First-principles data

* La2Sc3P4As (space group Imm2): MN15-L electronic density of states near the Fermi level (within about 0.2 eV) 0.078 states/eV per atom
* Sc2Se2Te (space group Immm), +1.5% biaxial strain in the (100) plane, other dimensions held: evGW@r2SCAN computed min. direct gap 3.126 eV